First-principles data

compound; symmetry; case; theory; remark; result
Cd3 Pb2 Pt3; Pmm2, No. 25; -; DFT-PBEsol; doubtful; density of states within about 0.2 eV of the Fermi level 0.359 states/eV per atom
Co3 Fe1; Cmmm, No. 65; +0.75% uniaxial strain along [001]; BLYP; -; "density of states within about 0.2 eV of the Fermi level 1.072 states/eV per atom; mean Fermi velocity 2.916 10⁵ m/s; spin polarisation near the Fermi level -71.62 %; largest spin moment on one atom 2.558 μB; energy relative to the unstrained cell 0.355 meV/atom; uniaxial stress, positive in tension 1.293 GPa"
Pb1 Sn1; P4/mmm, No. 123; -; r2SCAN+D3(BJ); doubtful; "density of states within about 0.2 eV of the Fermi level 0.552 states/eV per atom; mean Fermi velocity 12.56 10⁵ m/s"
Pd (palladium); I4/mmm, No. 139; -; DFT-r2SCAN; -; "density of states within about 0.2 eV of the Fermi level 1.433 states/eV per atom; mean Fermi velocity 4.328 10⁵ m/s; energy relative to the hcp structure 3.29 meV/atom"
Ni1 Pt1 Si1; F-43m, No. 216; -; LAK; -; "density of states within about 0.2 eV of the Fermi level 0.521 states/eV per atom; mean Fermi velocity 5.526 10⁵ m/s"
PrOCl (praseodymium oxychloride); P4/nmm, No. 129; +3% biaxial strain in the (001) plane; DFT (LDA); -; "density of states within about 0.2 eV of the Fermi level 3.519 states/eV per atom; spin polarisation near the Fermi level 100 %; largest spin moment on one atom 1.907 μB; energy relative to the unstrained cell 13.16 meV/atom; mean in-plane stress, positive in tension 3.634 GPa"
WS3; Imma; +2% biaxial strain in the (010) plane; optB88-vdW; -; density of states within about 0.2 eV of the Fermi level 0.587 states/eV per atom
Dy1 O1 P1 Zn1; R-3m, No. 166; -; DFT-PBEsol; -; "density of states within about 0.2 eV of the Fermi level 1.632 states/eV per atom; spin polarisation near the Fermi level -96.20 %; largest spin moment on one atom 4.745 μB"